Calculations on monoclinic RuMn3O8 (Pm) (+1.6% axial strain in the [100] direction) with PBE (remark: not the ground state; doubtful) yield an a-axis lattice constant of 4.811 angstrom, a unit cell dimension b of 2.898 angstrom, a unit cell dimension c of 9.256 angstrom, a density of 5.068 g/cm3, an average nearest-neighbor distance ⟨dNN⟩ of 1.910 angstrom and a minimum first-shell distance around Ru of 1.945 angstrom. Calculations on trigonal Pt2NiCu3 (P-3m1) with PBE yield an a-axis lattice constant of 2.691 angstrom, a unit cell dimension c of 12.73 angstrom, a density of 13.30 g/cm3 and an average nearest-neighbor distance ⟨dNN⟩ of 2.597 angstrom.